Simulation summary

C_O-H complex near the a-HfO2/a-InGaZnO4 interface, 3.1 Å into the a-InGaZnO4 from interface 1 by HSE (remark: one site in one model; includes a wider rearrangement of the stack; an unsure charge correction; the passivant doesn't stay bonded at the defect; its depth differs with its charge; not checked against measurements) → Eb (positive if bound) vs. interstitial H 5.8 Å into amorphous InGaZnO4, EF at the valence band maximum of amorphous InGaZnO4 0.17 eV, energy to release H to an interstitial site 5.8 Å into amorphous InGaZnO4, Fermi level at mid-gap of amorphous InGaZnO4 0.17 eV, hydrogen binding energy with respect to interstitial H 5.8 Å into amorphous InGaZnO4 (positive = bound), Fermi level at the conduction-band minimum of amorphous InGaZnO4 0.17 eV